First-principles data

1. Zr5Pb3 (P63/mcm): r²SCAN density of states at the Fermi level with spin-orbit coupling 0.57 per eV per atom
2. Zr3Ru4Ga (P4/mmm): r²SCAN optical absorption per unit volume of a small spherical particle in water between 400 and 700 nm 8.8 μm²/μm³, optical absorption per unit volume of a small spherical particle in water between 700 and 1350 nm 4.3 μm²/μm³
3. KCoMnS3 (P21/m): HSE calculated direct band gap 1.41 eV
4. CsLa2CuTeSe3 (Cmcm): r²SCAN+rVV10 occupation n_5p per Cs atom 6.0, mean energy of the filled cesium 5p states measured from the valence band edge -8.13 eV, occupation n_5d per La atom 1.9, occupation n_4f per La atom 0.2, mean energy of the filled lanthanum 4f states measured from the valence band edge -1.31 eV, occupation n_3d per Cu atom 9.8
5. MgScInTe3 (Cmcm): r²SCAN+rVV10 bulk modulus B0 29 GPa
6. C14H12ClNO (Pc): r²SCAN+rVV10 m* of holes at 10° from the normal to (100) 2.7 m₀, hole effective mass along b 5.5 m₀, effective mass of holes at 10° to the c-axis 20 m₀
7. LiPdGeO4 (Imma): r²SCAN atomic volume 11 A^3/atom
8. SrMgVF6 (P-31c): r²SCAN+U net magnetic moment μ 0.3 μB per atom
9. La3Cu (Pnma): r²SCAN μ_0M_s 0.051 T, spin polarization of the density of states at the Fermi level 8 %
10. RhPd5 (Cmmm): r²SCAN shortest Pd–Pd bond length 2.74 Å, minimum rhodium–palladium bond distance d_min 2.74 Å
11. Mg3Ni2IrIn3 (P-62m): r²SCAN zz component of the Mg electric-field-gradient tensor in its principal axis system -1.49 ×10²¹ V/m², electric field gradient asymmetry η at the magnesium nucleus 0.64, magnitude of the Mg quadrupole coupling constant 7.15 MHz, highest Mg NQR frequency 2.01 MHz, zz component of the Ni electric-field-gradient tensor in its principal axis system 1.72 ×10²¹ V/m², electric field gradient asymmetry η at the nickel nucleus 0.00
12. LaPd5Sn (P4/mmm): r²SCAN wavelength of the reflectance dip 400 nm, reflectance at the local minimum of the reflection spectrum 40 %
13. ZnAl2 (I4/mmm): r²SCAN (remark: metallic, and in good metals electrons carry most of the heat) bulk-to-shear modulus ratio 2.52, P-wave velocity VP 5.71 km/s, transverse sound velocity 2.91 km/s, average sound speed v_avg 3.26 km/s, characteristic Debye temperature Θ 389 K, κL,min 1.0 W/(m·K)
14. Sr3Ca2Al5Sn (P-6m2): r²SCAN atomic volume 28 A^3/atom
15. vanadia (Pnma): r²SCAN+rVV10 occupation n_3d per V atom 2.9, mean energy of the filled vanadium 3d states measured from the valence band edge -3.04 eV, occupation n_2p per O atom 4.7, mean energy of the filled oxygen 2p states measured from the valence band edge -2.16 eV
16. Mg2PdPt (Cmmm): r²SCAN unscreened Drude plasma frequency ħω_p 6.80 eV, minimum Drude plasma frequency over polarization directions 6.11 eV, energy of the lowest-lying plasmon 15.55 eV, LSPR quality factor −ε′/ε″ (λ = 633 nm) 0.74, solar absorptance of an opaque sample 29 %, fraction of daylight transmitted by a 10-nm-thick film 31 %
17. Rb4P2S6·6H2O (P21/c): r²SCAN+SOC magnitude of the valence-band spin splitting 0.00 meV, VB spin-splitting coefficient α 0.00 eV Å, spin splitting ΔCB 0.00 meV, linear spin-splitting coefficient of the conduction band 0.00 eV Å
18. Ra3Ni2H12 (P-3m1): r²SCAN density of states at the Fermi level with spin-orbit coupling 0.08 per eV per atom
19. MnHfBr6 (P-31c): r²SCAN+U+rVV10 calculated energy gap 3.1 eV
20. Rh5Cu (P4/mmm): r²SCAN minimum rhodium–copper bond distance d_min 2.62 Å, shortest Rh–Rh bond length 2.66 Å
21. TaAl5 (P6322): r²SCAN shortest Al–Al bond length 2.78 Å, minimum tantalum–aluminum bond distance d_min 2.78 Å
22. Zr2CAs (P63/mmc): r²SCAN wavelength of the reflectance dip 540 nm, reflectance at the local minimum of the reflection spectrum 39 %
23. BaP8 (P-1): GW (G0W0 from r²SCAN) calculated energy gap 1.6 eV
24. NaTiSnCl6 (C2/c): r²SCAN+U+rVV10 valence-band separation Ev1 − Ev2 within the VBM spin channel 0.46 eV